Simulation summary

Q: What does ωB97X-D3(BJ) give for gaseous CF3C≡CH⁺ (doublet, cation of: 3,3,3-trifluoropropyne)?
A: The Hirshfeld charge of the CH group is 0.50 e, the Hirshfeld charge of the least positive C atom among those carrying no H is 0.21 e, the highest Hirshfeld net atomic charge on one carbon with no bonded hydrogen neighbours is 0.29 e, the Hirshfeld partial charge on each fluorine atom is 0.00 e, the Hirshfeld N_α − N_β for the CH group is 0.50 and the lowest Hirshfeld spin population on one C atom that bears no H is 0.01.

Q: What does r2SCAN+rVV10//rev-vdW-DF2 give for AlBrI* → AlI* + Br* on the Al-terminated Al3Ti(110) surface (remark: this method puts whole depositions too far uphill)?
A: The reaction energy relative to isolated adsorbed species, without coadsorbate interactions is 0.36 eV.

Task: estimate the HISS result for N on O's site in amorphous In-Zn oxide (In:Zn = 1:1) (at an O site originally bonded to Zn at 1.95 Å, In at 2.07 Å, Zn at 2.08 Å, In at 2.14 Å) (remark: a learned potential made the glass; not checked against measurements, and a related check on crystals missed; one site in one model).
Answer: reaction energy E_r for occupying the vacant O site from ½N2 (charge state going from 0 to -1, electron chemical potential at the CBM, negative if downhill) 0.09 eV and reaction energy E_r for occupying the vacant O site from ½N2 (charge state going from +2 to -1, electron chemical potential at the CBM, negative if downhill) -0.78 eV

Q: What does r2SCAN meta-GGA give for a Ga atom (bonded to 4 O; 3.24 Å from the defect) at an O vacancy holding one H (charge +1; as H on metal; the missing O was bonded to 2 Ga and 2 Zn; nearest metals Ga at 1.9 Å, Zn at 2.0 Å, Zn at 2.3 Å, Ga at 2.4 Å and Ga at 3.2 Å) in amorphous gallium-zinc oxide (5:1 Ga:Zn) (remark: not checked against measurements; a learned potential made the glass; without the cell's charged background, about 0.2 eV higher per unit of positive charge; with the core hole its sign may differ)?
A: The initial-state Ga 1s core-level binding energy shift relative to the Ga average in the defect-free film is 0.45 eV and the initial-state Ga 1s core-level binding energy shift relative to the same atom in the defect-free structure is 0.14 eV.

Task: estimate the LDA on r2SCAN geometries result for the (10-12) CTB in Ru (No. 194) (remark: not checked against measurements).
Answer: fault energy per unit area 1066 mJ/m²

Q: What does r2SCAN-D4//ωB97X-D3(BJ) give for gas-phase negative ion formation via e⁻ + WOCl4 → WCl4 + O⁻ (remark: not checked against measurements)?
A: The thermochemical onset at 0 K is 4.88 eV.

Q: What does r2SCAN + Landauer transport give for the Ir(111)/CoSi(001) (fcc/B20) heterointerface (listed from the bottom up, matched at 15:5 surface cells, strained by up to 1%, each crystal's close-packed rows turned from the last one's by 3°) (remark: this method missed its lab check on sharp joins of pure metals; an idealized interface; sensitive to the cell, as the crystal has few channels)?
A: The resistance-area product is 22.4 fΩ m², the electron reflection coefficient R (mean), bottom Ir side incidence is 98.3 %, the averaged electron reflection probability from the overlying CoSi side is 49.3 % and the areal Landauer conductance is 0.03299 ×10¹⁵ S/m².

Task: estimate the DFT (PBEsol) result for chemical (antisite) disorder in RhAl (No. 221) (long-range order parameter 0.51, where 1 is ordered and 0 random) (remark: the lattice partly rebuilt itself on relaxing; a cell changed shape, which a film might not allow; not fully relaxed).
Answer: RMS atomic displacement from lattice sites 0.39 angstrom and largest principal strain against the perfect crystal at equal volume (in any cell, uncertain by up to 2 points) 9.4 %